monoclinic Ga$_4$Al$_2$P$_3$As$_3$ (Pm, No. 6), +3.6% [100] uniaxial strain by DFT-PBEsol => orientationally averaged effective hole mass (harmonic average) 0.159 mₑ, E$_{strained}$ − E$_{unstrained}$ 10.13 meV atom⁻¹, uniaxial stress (+ tensile, − compressive) 4.266 GPa